| Compound | System | Method | Remark | Result |
|---|---|---|---|---|
| V_O defect in the interface region of HfO$_2$ on Si(001) | 2.7 Å deep in a-HfO$_2$ from interface 1 (top (001) surface of Si) | TASK | one site in one model; one charge is only metastable; the same calculation in HSE06 missed its lab check | trap energy E$_T$ − E$_V$ for the +1/0 transition, referenced to the Si valence band 1.28 eV |
| O_i in the SiO$_2$/Si(001) interface region under +1.5% biaxial strain | d = 5.1 Å into a-SiO$_2$ (interface 2), coordination 1 O + 1 Si for charge 0 and 2 Si for charge -2 | r²SCAN | one site in one model; one charge is only metastable; the defect moves or rebonds away from this site; its depth differs with its charge; the same calculation in HSE06 missed its lab check | trap energy E$_T$ − E$_V$ for the 0/-1 transition, referenced to the Si valence band -0.28 eV |